Simulation summary

Crystal & Symmetry & Functional & Remark & Magnetic moment [μ_B/atom] \\
\hline
Ba4HfTi3O12 & #107 & HSE06 & - & 0.00 \\
Zr5SnTe2 & I4/mcm & r2SCAN+rVV10 & - & 0.00 \\
InGa2N3 & Pna21 & r2SCAN+rVV10 & - & 0.00 \\
In3GaO6 & #206 & HSE06 & - & 0.00 \\
KPdSe2 & R-3m & r2SCAN & - & 0.00 \\
Zn2Mo5Te12 & #42 & r2SCAN+rVV10 & - & 0.00 \\
zinc molybdate & #12 & r2SCAN & - & 0.00 \\
NdBi2 & #64 & r2SCAN+rVV10 & 4f moments left out & 0.00 \\